Compound & Symmetry & Case & Theory & Remark & Result & lab value \\
\hline
CdHg$_{2}$S$_{2}$Se & C2 & - & HSE06+D3(BJ) & - & calculated largest gap near E$_{F}$ 1.714 eV; calculated energy of the lowest unoccupied state relative to the highest occupied state 1.714 eV & - \\
Sc$_{4}$BiTe$_{3}$ & Cmmm & - & SOGGA11 & - & average volume per atom 26.1 A^3/atom & - \\
AgSn2 & I4/mmm & neutral Sn vacancy, 27-atom cell & DFT-PBEsol & - & electronic density of states near the Fermi level (within about 0.4 eV) 0.419 states/eV per atom & - \\
V3S4 & C2/m & - & PBEsol+SOC & not the ground state & net magnetization 0.25 μB/atom & - \\
Rh$_{2}$Co$_{5}$ & R-3m & (11-20) face, 5.1 Å film & SevenNet-l3i5 (machine-learned potential) & - & surface energy γ 2.20 J m-2 & - \\
VCo$_{3}$ & R-3m & (0001) face, 19.9 Å film & DFT-PBEsol & doubtful & calculated band gap E$_{g}$ 0.00 eV & - \\
CoNiCuAl$_{2}$ & P3m1 & neutral cobalt self-interstitial (Co$_{\mathrm{i}}$), 30-atom cell & r²SCAN-L & - & electronic density of states near the Fermi level (within about 0.4 eV) 0.624 states/eV per atom & - \\
SrCuTaS$_{4}$ & P2$_{1}$/m & magnesium replacing copper (MgCu), 1 in 4 & TASK & - & calculated largest gap near E$_{F}$ 1.754 eV; calculated energy of the lowest unoccupied state relative to the highest occupied state 0.529 eV & - \\
KFeF3 & Pm-3m & - & DFT-PBEsol & - & electronic density of states near the Fermi level (within about 0.4 eV) 0.641 states/eV per atom; spin polarisation near the Fermi level -99.98 %; maximum spin magnetic moment on a single atom 3.518 Bohr magnetons & ordered moment 4.4 μB (perovskite, for Fe, neutron diffraction) \\
laurionite-type BaHOCl & - & neutral chlorine vacancy (VCl), 32-atom cell & AM05 & - & total spin moment m$_{s}$ of the cell 1 Bohr magnetons; maximum spin magnetic moment on a single atom 0.185 Bohr magnetons & - \\
ordered SnS$_{0.25}$Se$_{1.75}$ & Cm & two-dimensional (2D) nanosheet, 1 layer & r²SCAN+D3(BJ) & doubtful & electron effective mass m* 0.33 m₀ & - \\
GaPOS3 & P1 & - & hybrid DFT (HSE06) & - & E$_{form}$ -0.88 eV/atom & - \\
Sc$_{2}$MnTeO$_{8}$ & Cmmm & neutral oxygen vacancy (VO) (next to 1 Mn and 2 Sc), 24-atom cell & AK13 & - & calculated largest gap near E$_{F}$ 0.774 eV; calculated energy of the lowest unoccupied state relative to the highest occupied state 0.774 eV & - \\
RhSbSe$_{4}$ & - & two-dimensional (2D) nanosheet & HISS & - & calculated largest gap near E$_{F}$ 1.327 eV; calculated energy of the lowest unoccupied state relative to the highest occupied state 1.327 eV & - \\
ScNbCo2Sb2 & Pmn21 & neutral Sc-on-Nb antisite, 24-atom cell & hybrid DFT (HSE06) & doubtful & calculated largest gap near E$_{F}$ 0.423 eV; total spin moment m$_{s}$ of the cell 2 Bohr magnetons & - \\
IrCoGa$_{2}$ & P4/mmm & - & DFT-PBEsol & without LO-TO splitting & highest-frequency Γ mode without LO–TO splitting 265 cm⁻¹ & - \\